According to r2SCAN+D3(BJ), monoclinic Hf$_2$VS$_2$Se$_4$ [Cm, no. 8] (-1% (001) biaxial strain) has a density of states within about 0.2 eV of the Fermi energy of 0.359 states/eV per atom, a degree of spin polarisation around E$_F$ of 66.48 %, a largest single-site spin moment (m$_{max}$) of 1.409 Bohr magnetons, a strain energy of 1.983 meV atom⁻¹ and an average in-plane stress (tensile positive) of -1.301 GPa.

At the HSE06 level, tetragonal Hf$_2$NbGe$_2$ [P4/mbm, no. 127] shows a density of states within about 0.2 eV of the Fermi energy of 0.314 states/eV per atom.

At the HSE06 level, L12 AuCu$_3$ shows a density of states within about 0.2 eV of the Fermi energy of 0.252 states/eV per atom and a mean Fermi velocity ⟨v$_F$⟩ of 10.68 10⁵ m/s.

According to PBEsol, rhombohedral FeNbO$_3$ [R$\bar{3}$, no. 148] has a density of states within about 0.2 eV of the Fermi energy of 0.659 states/eV per atom, a degree of spin polarisation around E$_F$ of -82.15 % and a largest single-site spin moment (m$_{max}$) of 3.263 Bohr magnetons.

According to LDA, tetragonal Fe$_4$Co$_2$PdNi [P4mm, no. 99] (pressurized to 2 GPa) has a density of states within about 0.2 eV of the Fermi energy of 1.000 states/eV per atom, a degree of spin polarisation around E$_F$ of -67.20 % and a largest single-site spin moment (m$_{max}$) of 2.753 Bohr magnetons.

According to TASK, tetragonal SrRu$_2$SiP [I4mm, no. 107] has a density of states within about 0.2 eV of the Fermi energy of 0.410 states/eV per atom.

According to PBEsol, monoclinic CoIrGe$_2$ [P2$_1$, no. 4] (under uniaxial strain of +1.6% in the [001] direction) has a density of states within about 0.2 eV of the Fermi energy of 0.368 states/eV per atom.

At the PBEsol level, orthorhombic MnFeCo$_2$Ni [Fmm2, no. 42] (ε$_{biax}$ = +2.4% in the (001) plane, all other strains zero) shows a density of states within about 0.2 eV of the Fermi energy of 1.502 states/eV per atom, a degree of spin polarisation around E$_F$ of -11.58 %, a largest single-site spin moment (m$_{max}$) of 2.302 Bohr magnetons, a strain energy of 18.26 meV atom⁻¹ and an average in-plane stress (tensile positive) of 10.74 GPa.

According to vdW-DF2, MoB [I41/amd] (+3% uniaxial strain along [001], other dimensions held) has a density of states within about 0.2 eV of the Fermi energy of 0.407 states/eV per atom, a strain energy of 12.59 meV atom⁻¹ and a uniaxial stress σ (positive in tension) of 11.86 GPa.

According to r2SCAN, Ti3Pt [Pm-3n] has a density of states within about 0.2 eV of the Fermi energy of 1.195 states/eV per atom.

According to HISS, trigonal ErAlSi$_2$ [P$\bar{3}$m1, no. 164] has a density of states within about 0.2 eV of the Fermi energy of 0.240 states/eV per atom, a degree of spin polarisation around E$_F$ of -4.94 % and a largest single-site spin moment (m$_{max}$) of 3.021 Bohr magnetons.

According to r2SCAN, monoclinic Sr$_2$Pd$_2$Ag [C2/c, no. 15] has a density of states within about 0.2 eV of the Fermi energy of 0.306 states/eV per atom, an isotropic shear modulus μ (Hill approximation) of 21.00 GPa, a Young's modulus E in the Hill approximation of 55.85 GPa, a Hill-averaged Poisson ratio of 0.330, a longitudinal sound velocity v$_l$ (polycrystalline) of 3.500 km/s and a shear sound speed (polycrystalline) of 1.763 km/s.

According to PBEsol, monoclinic AuSb [P2$_1$/m, no. 11] has a density of states within about 0.2 eV of the Fermi energy of 0.415 states/eV per atom and a mean Fermi velocity ⟨v$_F$⟩ of 10.56 10⁵ m/s.

At the r2SCAN-L level, hexagonal AuSi [P6$_3$/mmc, no. 194] shows a density of states within about 0.2 eV of the Fermi energy of 0.387 states/eV per atom and a mean Fermi velocity ⟨v$_F$⟩ of 8.696 10⁵ m/s.

According to PBEsol, hexagonal LaGa$_2$ [P6/mmm, no. 191] (+2% uniaxial deformation along [1$\bar{1}$00], cell otherwise fixed) has a density of states within about 0.2 eV of the Fermi energy of 0.564 states/eV per atom, a mean Fermi velocity ⟨v$_F$⟩ of 4.460 10⁵ m/s, a strain energy of 4.646 meV atom⁻¹ and a uniaxial stress σ (positive in tension) of 3.182 GPa.

At the vdW-DF2 level, rhombohedral Zr$_3$O [R$\bar{3}$c, no. 167] (+3% (11$\bar{2}$0) biaxial strain) shows a density of states within about 0.2 eV of the Fermi energy of 0.582 states/eV per atom, a strain energy of 16.19 meV atom⁻¹ and an average in-plane stress (tensile positive) of 3.946 GPa.